Calculated properties

Cu(111) (clean surface), reaction Hf(OtBu)4 → Hf(OtBu)3* + OtBu* (Hf(OtBu)4 = tetrakis(tert-butoxo)hafnium) at a full inhibitor layer of acetylacetone (enol) (bound by Hacac → C5H7O2* + ½ H2; 2.7 per nm²), less one molecule per cell,, 1.48 nm² cell
functional: r2SCAN+rVV10
remark: not checked against measurements; an unconfirmed saddle; the inhibitors move aside, over an unknown barrier
E<sub>TS</sub> − E(separated reactants): -0.23 eV
barrier height measured from the adsorbed state: 0.83 eV
change in transition-state energy on inhibition, inhibited minus uninhibited, most favourable site on each surface: 0.80 eV

zincblende GaAs in No. 216, Ti substituting for Ga (TiGa), in its lowest form at each charge
functional: r2SCAN meta-GGA
defect relaxation volume for q = 0: 5.9 Å³
minimum dE_f/dε over defect orientations for biaxial tensile strain in the (001) plane, charge state 0: -41 meV/%
upper bound over defect orientations of the formation energy change per unit tensile biaxial strain in the (001) plane, defect charge 0: -10 meV/%
rate of change of the formation energy with uniaxial-stress tensile strain along [110], q = 0, lowest value over orientations: -20 meV/%
highest slope of formation energy vs. tensile strain among defect orientations, uniaxial stress along [110], charge 0: -5 meV/%

gas-phase dissociation In(CH2Ph)Cl2⁺ → In(CH2Ph)Cl + Cl⁺
functional: ωB97M-V//ωB97X-D3(BJ)
remark: not checked against measurements
E<sub>diss</sub> at 0 K: 8.56 eV

bare monoclinic HfO2(001), ordered monolayer of the thiol C11H24S (R-SH → RS* + H*, R = undecyl, H* on a surface anion)
functional: rev-vdW-DF2
remark: not checked against measurements; a small difference, which magnifies errors; at one density or more, includes a rearrangement of the surface
differential reaction energy per molecule from 2.53 to 3.79 molecules/nm² (negative = favorable): -2.4 eV

bare Ru(0001), reaction HfCp(NMe2)3 → C11H22HfN3* + H* (by C-H scission; HfCp(NMe2)3 = (cyclopentadienyl)tris(dimethylamido)hafnium) at a full inhibitor layer of pivalic acid (bound by tBuCOOH → C5H9O2* + ½ H2; 3.8 per nm²), 1.57 nm² cell
functional: rev-vdW-DF2//r2SCAN+rVV10
remark: not checked against measurements
E<sub>TS</sub> − E(separated reactants): 1.73 eV
barrier height measured from the adsorbed state: 2.28 eV
change in transition-state energy on inhibition, inhibited minus uninhibited, most favourable site on each surface: 4.06 eV

a-InGaZnO<sub>4</sub> (low density, 5.24 g/cc), O atom (bonded to 1 In, 1 Ga and 2 Zn; 2.53 Å from the defect) at an O vacancy holding one H (charge +1; as H on metal; the missing O was bonded to 2 Ga and 1 Zn; nearest metals Ga at 1.8 Å, Zn at 2.0 Å, Ga at 2.7 Å, Zn at 3.1 Å and Zn at 3.6 Å)
functional: r2SCAN meta-GGA
remark: such values missed their lab check; a learned potential made the glass; the sign means little, as η is near 1
¹⁷O QCC (C_Q): 1.03 MHz
EFG asymmetry parameter η: 0.98

bilayer of α-In2Se3-type Ga2Se3 (fourfold side down) midway between AbBcA BcCaB and AbBcA CaAbC stacking, sites lettered from the bottom, anions in capitals
functional: rev-vdW-DF2
remark: not checked against measurements; rough, as the gap is nearly or fully closed
potential step (top vacuum minus bottom vacuum): -1961.7 mV

H<sub>2</sub>F<sub>3</sub>⁻ attack on a Si(OSiH<sub>3</sub>)<sub>2</sub>F-OSiH<sub>3</sub> cluster representing SiO<sub>2</sub> with Si–O bond rupture in aqueous medium, 3 further explicit waters, etchant at 1 mol/L, associative path
functional: LC-ωPBE-D3(BJ)/SMD//B3LYP-D4
remark: this method missed its lab check; the change with temperature is unreliable
decadic logarithm of the Eyring–Polanyi rate per bond in s⁻¹ at 80 °C with etchant at 1 mol dm⁻³: 3.1

the intrinsic stacking fault on (111) in a random fcc Cu0.917Au0.083 alloy, without segregation
functional: r2SCAN meta-GGA
remark: this method missed its lab check
specific fault energy: 49.3 mJ/m²

periclase (MgO), oxygen divacancy (VO–VO), charge +1, spin 1/2, about D2h symmetry, nucleus: Mg with 5 O at 2.05 to 2.10 Å, 3.09 Å from the atom with the most spin, mean of 4 alike
functional: HSE06 hybrid DFT
remark: the isotropic part lacks core polarization
principal value of A(²⁵Mg) with the lowest magnitude: -6.84 MHz
principal value of A(²⁵Mg) with the second-largest magnitude: -6.85 MHz
²⁵Mg principal hyperfine coupling constant of largest magnitude: -9.70 MHz

gaseous BCl2(NEt2), name: dichloro(diethylamino)borane
functional: PBE0-D3(BJ)//ωB97X-D3(BJ)
remark: not checked against measurements
adiabatic ionisation potential (AIP): 8.73 eV

L12 NbRu3 in Pm-3m, r2SCAN structure
functional: HSE06 + Boltzmann transport with a constant mean free path
remark: the same calculation in r2SCAN missed its lab check
Hall carrier concentration n<sub>H</sub> at 295 K (from the magnitude of the mean R<sub>H</sub>): 8.44 ×10²² cm⁻³
μ<sub>Hall</sub>/ℓ (T = 295 K, MFP ℓ in nm): 1.50 cm²/Vs

amorphous 4:1:1 indium-gallium-zinc oxide, O atom (bonded to 2 In and 1 Zn; 3.67 Å from the defect) at interstitial H (charge -1; as H on metal; nearest metals In at 1.9 Å, In at 2.0 Å, Ga at 2.8 Å, In at 3.0 Å and In at 3.1 Å)
functional: HSE06 on r2SCAN geometries
remark: such values missed their lab check; a learned potential made the glass; usually not the lowest form at this charge
¹⁷O QCC (C_Q): 5.67 MHz

alpha-Al2O3 in R-3c, interstitial Ir, net spin 0 μB at charge +3 and 1 μB at charge +2, in a metastable form at charge +3
functional: DD-r2SCAN
remark: the same atoms are lower as another defect; the carrier changes its orbital on the way; such barriers missed their lab check, and real ones can be far lower
Marcus barrier for electron capture in charge state +3: 1.09 eV
classical barrier for hole capture at charge state +2 (configuration-coordinate diagram): 1.49 eV
activation barrier for capture of a hole at charge +2, Marcus model: 1.16 eV

β-Si<sub>3</sub>N<sub>4</sub>(0001) with 6.0 NH<sub>2</sub>/nm² and 6.0 NH/nm², band of the umbrella of CH3 bonded to N (mixed with the antisymmetric deformation of CH3 bonded to Si; 2 modes per cell) at the reacting site after the step N-H* + SiMe2(NMe2)2 → N-SiMe2(NMe2)* + HNMe2, 1.5 nm² cell
functional: DFT (PBEsol)
remark: not checked against measurements; the product may have lower forms
infrared band strength per cell for out-of-plane polarisation: 2.3 km/mol

bare, unpassivated (10-10) AlN, surface Al atom (bonded to 3 N, and to C of the adsorbate; 0.1 Å above the adsorbate-free surface's top heavy atom; one of 2 alike) beside intact adsorbed InMe3, coverage 1.08 per nm²
functional: HSE06 ΔSCF on r2SCAN+rVV10 geometries
remark: its lab check passed, but had no case like this; partly dissociated, with a bond stretched by over 18%; at best metastable, as a reacted form is lower
Al 2p3/2 relative binding energy (substrate line set to zero): -0.07 eV